LDA predicts that Cd3AlGa2Bi3Te3 (space group Cc) (remark: doubtful: it includes the strain energy of another functional's geometry) has an energy relative to the Cm order with 67% unlike pairs of -0.179 meV/atom.

MS1 predicts that Mg2AgGaTe3Se (space group Cc) (remark: doubtful: it includes the strain energy of another functional's geometry) has an energy relative to the Cm order with 67% unlike pairs of 14.30 meV/atom.